DFT results

Compound; Symmetry; Functional; Remark; Result
LaLuV2O8; I-4m2; optB88-vdW; -; average electron effective mass 1.15 m_0
Cu2CaSnSe3S; Cm; DFT (r2SCAN); doubtful; directionally averaged hole effective mass (harmonic mean) 0.756 m_0
GaAlNAs; P3m1; DFT (PBEsol); -; "ρ × λ parallel to the c axis 78.46 10⁻¹⁶ Ω m²; mean Fermi speed 3.959 10⁵ m/s"
Li4AgAu3Se4; C2/m; DFT (r2SCAN); doubtful: it relaxed to a cell whose proportions differ from the given one's by over 8%; bulk modulus 34 GPa